DFT results

When BHN(C(CH3)(NCH3))(CH3)* → Me-amd* + BH* on the Ru(10-15) surface (Me-amd: N,N'-dimethylacetamidinate) is calculated with harmonic transition-state theory on RPBE//rev-vdW-DF2 (remark: a bond is so stretched that an adsorbate may be little more than its pieces; the barrier may be far too high, as the path may not begin at the reactant's lowest pose), the log₁₀ of the forward rate constant kf (s⁻¹) at 200 °C is 5.5, the log₁₀ of the forward rate constant kf (s⁻¹) at 300 °C is 6.8 and the log₁₀ of the forward rate constant kf (s⁻¹) at 400 °C is 7.7.
We ran harmonic transition-state theory on optB88-vdW//rev-vdW-DF2 on the reaction NH3* + Cl* → NH2* + HCl* on Mo(321) (remark: the same calculation in rev-vdW-DF2 missed its lab check on barriers; the barrier may be too low, as DFT didn't follow the whole path) and found that its 200 °C forward rate constant per site at unit coverages, log10(k/s⁻¹) is -10.0, its 300 °C forward rate constant per site at unit coverages, log10(k/s⁻¹) is -6.0, its 400 °C forward rate constant per site at unit coverages, log10(k/s⁻¹) is -3.2 and its common logarithm of the rate constant of the back reaction in s⁻¹ per site, at 300 °C and unit coverages is 6.2.